DFT results

[HSE06 ΔSCF on r²SCAN+rVV10 geometries] α-cristobalite SiO2(101) with 4.9 single silanols per nm², C atom (bonded to 2 H, N and C) of intact adsorbed AlH3(NEtMe2), coverage 0.61 per nm² (remark: its lab check passed, but had no case like this): C 1s core-level binding energy (CLBE, from the surface's pre-adsorption vacuum level, aligned to one measured peak) = 291.69 eV